DFT results

Q: What does DFT-r2SCAN give for Mn4Co4Rh4SnSb3 (space group P-43m)?
A: The V/N is 14.6 A^3/atom.

Task: estimate the r2SCANh result for Ca6Cu6BiSbP4 (space group Amm2).
Answer: V/N 20.7 A^3/atom

Q: What does r2SCAN+U+rVV10 give for Co2TcO4(OH)3 (space group R-3)?
A: The V/N is 11.0 A^3/atom.

Q: What does r2SCAN+rVV10 give for NaLiSnTe2 (space group Pnma)?
A: The V/N is 28.9 A^3/atom.